Computed values

1. Re$_{3}$Al$_{2}$B (space group P4$_{1}$32): r²SCAN ΔE$_{f}$ -0.08 eV per atom
2. Ba$_{3}$Al$_{6}$Si$_{2}$O$_{16}$ (11$\bar{1}$) (space group P1): r²SCAN surface energy per unit area 1.23 J/m²
3. CaLaTi2O5N (space group Pc): TASK calculated TASK band gap indirectness (E$_{dir}$ − E$_{g}$) 0.00 eV
4. KPbAs (001) (space group Pnma): r²SCAN+rVV10 E$_{vac}$ − E$_{VBM}$ 2.82 eV
5. MgNi$_{3}$B$_{2}$ (space group P6$_{2}$22): PBEsol resistivity ρ at 300 K 37.1 uOhm cm
6. TiS$_{3}$ (titanium trisulfide) (space group P2$_{1}$/m): HSE06 with spin-orbit coupling where it matters, at 300 K electron density-of-states effective mass (HSE06) 1.12 m₀
7. CsRb$_{2}$Ag$_{2}$GaSeS$_{3}$ (space group P2$_{1}$/c): r²SCAN+rVV10 incompressibility 21 GPa
8. CuHgCdInS4 (space group I-4), (110) surface: r²SCAN+rVV10 (remark: perhaps lowered by a distortion) surface energy per unit area 0.96 J/m²
9. IrSiSe$_{3}$ (space group P$\bar{3}$1m): TASK calculated TASK band gap indirectness (E$_{dir}$ − E$_{g}$) 0.12 eV
10. NaScTi$_{2}$O$_{6}$ (space group R$\bar{3}$): r²SCAN average volume per atom 13.2 Å^3/atom
11. Ti$_{9}$Ge$_{2}$N$_{8}$ (0001) (space group P$\bar{3}$m1): r²SCAN surface energy per unit area 0.98 J/m²
12. In$_{2}$Al$_{3}$BiSb$_{4}$ (space group R3m): HSE06+D3 calculated electronic band gap 1.04 eV
13. ordered Mg$_{0.5}$Zn$_{0.5}$SiN$_{2}$ (space group P2$_{1}$): r²SCAN modulus of rigidity 120 GPa, tensile modulus 300 GPa
14. RbAuZn2 (space group R3m), spin-orbit: if heavy: Ziman's formula (on r²SCAN's electron-phonon coupling, with PBEsol's spin-orbit correction) temperature coefficient of the phonon-limited resistivity at room temperature (r2SCAN, with any spin-orbit correction) 0.343 % per K
15. Al$_{4}$SnSb$_{2}$Se (space group I$\bar{4}$2m): r²SCAN ΔE$_{f}$ -0.28 eV per atom
16. AgIr2Te4 (space group P-3m1): r²SCAN+rVV10 volumetric mass density 10.18 g/cm³, ΔE vs. competing phases 93 meV atom⁻¹, atomisation energy per atom 4.25 eV per atom, N(E$_{F}$) 0.34 per eV per atom
17. Al$_{2}$HfTi$_{2}$O$_{9}$ (space group R$\bar{3}$c): r²SCAN electronic contribution to the dielectric constant from r2SCAN 4.58
18. Cu$_{2}$CdP$_{8}$ (space group C2/c): r²SCAN+rVV10 incompressibility 75 GPa
19. Y$_{4}$Si$_{3}$H$_{4}$Br$_{4}$F$_{10}$ (space group C2/m): r²SCAN with independent particles and HSE06's gap, where absorption reaches 1 per μm (remark: by direct transitions alone, 0.14 eV above the indirect gap) absorption onset (α = 1 μm⁻¹) 3.19 eV
20. NbAsO$_{5}$ (niobium oxide arsenate) (space group P$\bar{1}$), temperature: 300: Boltzmann equation in PET-MAD, on a structure that the potential relaxed and DFT didn't average lattice thermal conductivity at room temperature from the Boltzmann transport equation with a machine-learned potential 14.09 W/m-K, lattice thermal conductivity (LTC) along the highest-LTC direction, MLFF-based BTE, 300 K 18.55 W/m-K, lowest directional lattice thermal conductivity at room temperature from the Boltzmann transport equation with a machine-learning interatomic potential 10.87 W/m-K, highest-to-lowest directional ratio of lattice thermal conductivity κ$_{l}$ at room temperature obtained by solving the BTE with a machine learning potential (MLP) 1.71, isotropic average of κ$_{l}$ at room temperature in the absence of isotopic disorder (MLFF-based Boltzmann transport calculation) 14.10 W/m-K, average phonon linewidth as a percentage of frequency at room temperature from a BTE calculation with a machine learning potential (MLP) 1.10 %
21. NiAs-type niobium monosulfide: r²SCAN ΔE$_{f}$ -1.07 eV per atom
22. Tl$_{2}$ZnTe$_{2}$ (space group Ibam): r²SCAN volumetric mass density 7.11 g/cm³, atomisation energy per atom 2.44 eV per atom
23. KCaTa$_{2}$O$_{6}$ (space group Pmn2$_{1}$): r²SCAN photon-energy span of the optically clear window above the lowest-lying plasmon mode 3.03 eV, hyperbolic bandwidth 0.00 eV, C* value in CIELAB colour space 29, color coordinate L* 17, red–green coordinate a* 19, b* color value (+ yellow, − blue) -22
24. ullmannite-type IrSbS: r²SCAN+rVV10 modulus of rigidity 99 GPa, tensile modulus 246 GPa